r²SCAN predicts that the (21-31) facet of Ca7Mg4CdO12 in P3m1, #156 has a surface energy of 1.1 J/m². r²SCAN gives the (100) surface of FeNiSi in Pnma a surface energy of 2.2 J/m². r2SCAN+rVV10 predicts that the (011) surface of Li2B2Se5 in Cmcm has a surface energy of 0.2 J/m². r²SCAN gives the (1 1 1) facet of Nb3Al3C in Fd-3m, #227 a surface energy of 2.0 J/m². r²SCAN gives the (1 1 1) facet of Nb2B3 in Cmcm, #63 a surface energy of 2.7 J/m². r²SCAN gives the (310) surface of TiSnO3 in I4/m a surface energy of 0.3 J/m². GGA-PBEsol gives the (0 1 5) facet of La3Ni4Si4 in Immm, #71 (non-spin-polarized) (remark: perhaps lowered by a distortion) a surface energy of 1.3 J/m². r²SCAN gives the (320) surface of MgBeSe2 in Pna21 a surface energy of 0.5 J/m². r²SCAN predicts that the (1 1 0) facet of Ce3Te4 in I-43d, #220 has a surface energy of 0.6 J/m². r²SCAN gives the (1 1 -1) facet of Sr8Ta15PO48 in P1, #1 a surface energy of 0.9 J/m². r2SCAN+rVV10 predicts that the (10-12) facet of ThAu2 in P6/mmm, #191 has a surface energy of 1.5 J/m². r²SCAN predicts that the (01-13) facet of Zr3Co in P-3m1, #164 has a surface energy of 1.5 J/m². r2SCAN+rVV10 gives the (10-14) facet of AgSnTe2 in R-3m, #166 a surface energy of 0.5 J/m². r²SCAN predicts that the (3 0 1) facet of tetragonal Ta in P4_2/mnm, #136 has a surface energy of 2.9 J/m². Experimentally, Ta (bcc, Im-3m) has a mean surface energy of 2.8 J/m². r²SCAN gives the (1 1 1) facet of G-phase Hf6Co16Ge7 a surface energy of 2.1 J/m². GGA-PBEsol predicts that the (0 0 1) facet of Zr2Si in I4/mcm, #140 has a surface energy of 2.2 J/m². r²SCAN gives the (111) surface of CdV2O6 in C2/m a surface energy of 0.5 J/m². r²SCAN predicts that the (211) surface of MgAgAl in Amm2 has a surface energy of 1.0 J/m². r²SCAN gives the (1 1 2) facet of Pd5Au2Sb in I4/mmm, #139 a surface energy of 1.3 J/m². r2SCAN+rVV10 predicts that the (1 3 0) facet of CsYI4 in C2/c, #15 (remark: perhaps lowered by a distortion) has a surface energy of 0.1 J/m². r²SCAN predicts that the (1 0 0) facet of β-Sr2SiO4 in P2_1/c, #14 has a surface energy of 1.0 J/m². r²SCAN predicts that the (1 1 0) facet of ZnIn2SiN4 in I-42m, #121 has a surface energy of 1.8 J/m². r²SCAN predicts that the (1 0 1) facet of Ca2PbO4 in Pbam, #55 has a surface energy of 1.1 J/m². r²SCAN predicts that the (221) surface of Hf3Zr6N in Cmc21 has a surface energy of 2.0 J/m².